Computed values

Compound  Space group  System  Theory  Remark  Result
InGaAl2O6  R3  V(In)⁰, 40-atom cell  DFT-PBE  -  net spin moment of the cell 2.999 μB; largest spin moment on one atom 0.420 μB
SnGe5N8  Pm  neutral Ge vacancy (site 4 of 5), 28-atom cell  DFT (r2SCAN)  -  net spin moment of the cell 4 μB
diamond-cubic Ge  Fd-3m  neutral Ge interstitial, 32-atom cell  DFT-PBE  doubtful: the moment doesn't fit the electron count, so bands are partly filled on this k-mesh  net spin moment of the cell 0.616 μB; largest spin moment on one atom 0.026 μB
LaOH  P4/nmm  N(O), 12.5% N  revTPSS  -  net spin moment of the cell 1 μB; largest spin moment on one atom 0.483 μB